First-principles data

At the CCSD(T)//ωB97X-D3(BJ) level, the gas-phase dissociative ionization e⁻ + CBr → C + Br⁺ + 2 e⁻ (remark: not checked against measurements) shows a thermochemical threshold Eth(0 K) of 14.99 eV. At the PBE0-D3(BJ)//ωB97X-D3(BJ) level, the gas-phase dissociative ionization e⁻ + SiF4(PMe3) → SiF3(PMe3)⁺ + F + 2 e⁻ (remark: not checked against measurements) shows a thermochemical threshold Eth(0 K) of 11.19 eV. At the B2GP-PLYP-D3(BJ)//ωB97X-D3(BJ) level, O atom elimination from SiOCl upon gas-phase electron capture to leave the SiCl⁻ anion (remark: not checked against measurements) shows a thermochemical threshold Eth(0 K) of 4.44 eV. According to r2SCAN-D4//ωB97X-D3(BJ), the gas-phase ion-pair formation e⁻ + Ru(CO)4(PMe3) → Ru(CO)3(PMe3)⁻ + CO⁺ + e⁻ (remark: not checked against measurements) has a thermochemical threshold Eth(0 K) of 14.09 eV. According to ωB97M-V//ωB97X-D3(BJ), the gas-phase dissociative ionization e⁻ + SbH2Me → SbH2 + CH3⁺ + 2 e⁻ (remark: not checked against measurements) has a thermochemical threshold Eth(0 K) of 12.12 eV. According to B2GP-PLYP-D3(BJ)//ωB97X-D3(BJ), e + SiH2ClI → H + SiHClI+ + 2e (dissociative ionization, gas phase) (remark: not checked against measurements) has a thermochemical threshold Eth(0 K) of 11.20 eV. According to CCSD(T)//ωB97X-D3(BJ), the gas-phase dissociative ionization e⁻ + BCl2(NHMe) → BCl2⁺ + NHMe + 2 e⁻ (remark: not checked against measurements) has a thermochemical threshold Eth(0 K) of 12.95 eV. According to B2GP-PLYP-D3(BJ)//ωB97X-D3(BJ), the gas-phase dissociative electron attachment e⁻ + iPrOH → CH3CH(CH2)OH⁻ + H (parent molecule: isopropanol) (remark: not checked against measurements) has a thermochemical threshold Eth(0 K) of 3.69 eV. At the PBE0-D3(BJ)//ωB97X-D3(BJ) level, the gas-phase dissociative electron attachment e⁻ + ZrCp(NMe2)3 → Zr(NMe2)3 + Cp⁻ (remark: not checked against measurements) shows a thermochemical threshold Eth(0 K) of 2.28 eV. According to PBE0-D3(BJ)//ωB97X-D3(BJ), the gas-phase ion-pair formation e⁻ + Si(vinyl)F2 → Si(vinyl)F⁺ + F⁻ + e⁻ (remark: not checked against measurements) has a thermochemical threshold Eth(0 K) of 10.40 eV. At the PBE0-D3(BJ)//ωB97X-D3(BJ) level, the gas-phase dissociative ionization e⁻ + ZnMe(OSiH3) → ZnMe⁺ + SiH3O + 2 e⁻ (remark: not checked against measurements) shows a thermochemical threshold Eth(0 K) of 11.79 eV. According to CCSD(T)//ωB97X-D3(BJ), the gas-phase dissociative ionization e⁻ + iBu → C3H6 + CH3⁺ + 2 e⁻ (parent molecule: isobutyl radical) (remark: not checked against measurements) has a thermochemical threshold Eth(0 K) of 10.70 eV. According to PBE0-D3(BJ)//ωB97X-D3(BJ), the gas-phase dissociative ionization e⁻ + AlMe(O2CH) → Al(O2CH)⁺ + CH3 + 2 e⁻ (remark: not checked against measurements) has a thermochemical threshold Eth(0 K) of 10.14 eV. At the ωB97M-V//ωB97X-D3(BJ) level, the gas-phase dissociative electron attachment e⁻ + PMe2(iPr) → PMe(iPr) + CH3⁻ (remark: not checked against measurements) shows a thermochemical threshold Eth(0 K) of 3.14 eV. At the r2SCAN-D4//ωB97X-D3(BJ) level, the Ga(NH2) + H⁺ + 2e⁻ channel in the electron ionization of gas-phase GaH(NH2) (remark: not checked against measurements) shows a thermochemical threshold Eth(0 K) of 15.05 eV. At the PBE0-D3(BJ)//ωB97X-D3(BJ) level, the gas-phase ion-pair formation e⁻ + AlMe(NMe2)2 → Al(NMe2)2⁺ + CH3⁻ + e⁻ (remark: not checked against measurements) shows a thermochemical threshold Eth(0 K) of 9.90 eV. At the PBE0-D3(BJ)//ωB97X-D3(BJ) level, the gas-phase ion-pair formation e⁻ + GaH2(NEt2) → GaH2⁻ + NEt2⁺ (rearranged) + e⁻ (remark: not checked against measurements) shows a thermochemical threshold Eth(0 K) of 7.29 eV. According to r2SCAN-D4//ωB97X-D3(BJ), the gas-phase ion-pair dissociation e⁻ + Al(O)H → AlH⁺ + O⁻ + e⁻ (remark: not checked against measurements) has a thermochemical threshold Eth(0 K) of 11.94 eV. According to B2GP-PLYP-D3(BJ)//ωB97X-D3(BJ), dissociative electron attachment to gas-phase Zr(NCO)4 forming NCO⁻ and Zr(NCO)3 (remark: not checked against measurements) has a thermochemical threshold Eth(0 K) of 1.73 eV. According to r2SCAN-D4//ωB97X-D3(BJ), the gas-phase dissociative electron attachment e⁻ + LaH(NHMe)2 → La(NHMe)2⁻ + H (remark: not checked against measurements) has a thermochemical threshold Eth(0 K) of 2.26 eV. At the ωB97M-V//ωB97X-D3(BJ) level, the gas-phase dissociative ionization e⁻ + iPr-amd → (CH3)2CHNC(CH3)NC(CH3)2 + H⁺ + 2 e⁻ (parent molecule: the neutral radical of the N,N'-diisopropylacetamidinato ligand) (remark: not checked against measurements) shows a thermochemical threshold Eth(0 K) of 14.77 eV. According to r2SCAN-D4//ωB97X-D3(BJ), the gas-phase ion-pair formation e⁻ + SnMe(vinyl) → SnMe⁺ + C2H3⁻ + e⁻ (remark: not checked against measurements) has a thermochemical threshold Eth(0 K) of 8.98 eV. At the CCSD(T)//ωB97X-D3(BJ) level, the gas-phase ion-pair dissociation e⁻ + CHF2Cl → CF2Cl⁺ + H⁻ + e⁻ (remark: not checked against measurements) shows a thermochemical threshold Eth(0 K) of 12.11 eV. At the CCSD(T)//ωB97X-D3(BJ) level, e + TaFCl2 → F + TaCl2+ + 2e (dissociative ionization, gas phase) (remark: not checked against measurements; a ground state's spin is unsure) shows a thermochemical threshold Eth(0 K) of 14.24 eV. At the CCSD(T)//ωB97X-D3(BJ) level, the gas-phase dissociative ionization e⁻ + ZnH(NMe2) → Zn(NMe2) + H⁺ + 2 e⁻ (remark: not checked against measurements) shows a thermochemical threshold Eth(0 K) of 17.12 eV. According to B2GP-PLYP-D3(BJ)//ωB97X-D3(BJ), dissociative electron attachment to gas-phase CF3OCH3 forming OCH3⁻ and CF3 (parent molecule: methyl trifluoromethyl ether) (remark: not checked against measurements) has a thermochemical threshold Eth(0 K) of 2.86 eV. At the B2GP-PLYP-D3(BJ)//ωB97X-D3(BJ) level, the gas-phase dissociative ionization e⁻ + CFCl2 → CFCl⁺ + Cl + 2 e⁻ (remark: not checked against measurements) shows a thermochemical threshold Eth(0 K) of 12.53 eV. At the PBE0-D3(BJ)//ωB97X-D3(BJ) level, the gas-phase dissociative ionization e⁻ + NbCl4(NHMe) → NbCl4⁺ + NHMe + 2 e⁻ (remark: not checked against measurements) shows a thermochemical threshold Eth(0 K) of 10.31 eV. According to B2GP-PLYP-D3(BJ)//ωB97X-D3(BJ), the gas-phase dissociative electron attachment e⁻ + SiMe3(OPh) → SiMe3⁻ + OPh (remark: not checked against measurements; spin-contaminated) has a thermochemical threshold Eth(0 K) of 3.74 eV. According to B2GP-PLYP-D3(BJ)//ωB97X-D3(BJ), the gas-phase dissociative electron attachment e⁻ + Ge(O)Me2 → GeMe2⁻ + O (remark: not checked against measurements) has a thermochemical threshold Eth(0 K) of 4.34 eV. According to PBE0-D3(BJ)//ωB97X-D3(BJ), the gas-phase dissociative electron attachment e⁻ + Al(nPr)Cl2 → Al(nPr)Cl + Cl⁻ (remark: not checked against measurements) has a thermochemical threshold Eth(0 K) of 1.44 eV. According to B2GP-PLYP-D3(BJ)//ωB97X-D3(BJ), the gas-phase dissociative electron attachment e⁻ + Si(NMe2)3(OiPr) → Si(NMe2)2(OiPr)⁻ + NMe2 (remark: not checked against measurements) has a thermochemical threshold Eth(0 K) of 3.21 eV.